1. non-crystalline InGaZnO4 formed by cooling at 3 kelvin per picosecond, O atom (neighbours Zn at 1.96 Å (which has 4 O), In at 2.10 Å (6 O), Zn at 2.14 Å (4 O), In at 2.20 Å (5 O)), sample 6, generated by quenching, no defect introduced, smeared by 1 eV, energy axis anchored to the peak position measured for ZnO: LAK with a full core hole on r²SCAN geometries (remark: such values missed their lab check; a learned potential made the glass) rising-edge energy at 0.25 Mb in the O K-edge absorption spectrum 531.82 eV, normalized first moment of the O K-edge XAS spectrum over 528–548 eV 538.29 eV, energy of the 1st of 3 peaks in the oxygen K-edge X-ray absorption spectrum 533.3 eV, O K-edge XAS peak position (peak 2 of 3) 537.3 eV, energy position of peak 3 of 3 in the O K-edge absorption spectrum 544.5 eV